crystal  case  method  remark  result
hydroxylated m-ZrO$_{2}$(-111) at a bridging OH coverage of 4.5 nm⁻²  C atom (bonded to O and W; one of 6 alike) of intact adsorbed W(CO)6, coverage 0.75 × 10¹⁴ cm⁻²  PBEsol ΔSCF on r²SCAN+rVV10 geometries  its lab check passed, but had no case like this; less sure, as electrons probably drifted into a level that the hole pulls down  core-level C 1s binding energy (from the vacuum level of the adsorbate-free surface, calibrated to one measured line) 292.70 eV
In$_{2}$O$_{3}$ in the amorphous state  one H2 molecule, at one cell's bottleneck, in a ring of 3 In and 3 O atoms, centred 1.81 Å from the nearest atom of the undisturbed glass, closest contact H to O 1.71 Å  r²SCAN+rVV10  not checked against measurements; a learned potential made the glass; for the intact gas, which may also react with the glass; the barrier is only a lower bound for its path  barrier to permeation (highest point of the easiest path through the glass, relative to the free gas) 2.40 eV; barrier to diffusion (highest point of the easiest path through the glass, relative to the lowest site) 1.86 eV; zero-point correction to the barrier to permeation 0.21 eV
gas-phase reaction WClF$_{5}$ + HCl → WCl$_{2}$F$_{4}$ + HF  -  transition-state theory with Eckart tunneling on CCSD(T)//ωB97X-D3(BJ)  the same calculation in ωB97M-V missed its lab check on rates; its basis overbinds saddles with such heavy atoms, so the barrier is probably too low  log10 of the rate constant in cm³ molecule⁻¹ s⁻¹ (100 °C, high-pressure limit) -28.4; log10 of the rate constant in cm³ molecule⁻¹ s⁻¹ (200 °C, high-pressure limit) -25.2; log10 of the rate constant in cm³ molecule⁻¹ s⁻¹ (300 °C, high-pressure limit) -23.0; log10 of the rate constant in cm³ molecule⁻¹ s⁻¹ (400 °C, high-pressure limit) -21.5
defect complex of an oxygen vacancy and an added nitrogen atom near the a-HfO$_{2}$/a-In$_{2}$O$_{3}$ heterointerface  within non-crystalline HfO$_{2}$, 0.0 Å from interface no. 1  DFT-HSE06  one site in one model; a lower state of another sort isn't counted; a lower structure may be missing; the defect moves or rebonds away from this site; includes a wider rearrangement of the stack; its depth differs with its charge; not checked against measurements  passivation reaction energy (negative if exothermic) exchanging atoms with N2 molecules (Fermi level at mid-gap of amorphous In2O3) 0.81 eV; passivation reaction energy (negative if exothermic) from NH3, releasing 3/2 H2 (Fermi level at mid-gap of amorphous In2O3) 1.92 eV